DFT results

compound; symmetry; method; B_0 [GPa]
orthorhombic Mg3Cu2Ag3; No. 21; PET-OMAD-S (machine-learned potential); 82
Sc3InN4; Pm-3m; DFT-LDA; 217
orthorhombic MnCo3; No. 47; DFT (PBE); 181
Mg3SeO6; R-3; MACE-MPA-0+D3(BJ) (machine-learned potential); 141
triclinic YScTa2O8; No. 1; MACE-MPA-0 (machine-learned potential); 174
monoclinic Mg6SeSTe4; No. 12; DFT (PBEsol); 55
rhombohedral In2TeSe; No. 160; PBE+D4; 26
orthorhombic CoNiB2; No. 38; SevenNet-l3i5 (machine-learned potential); 286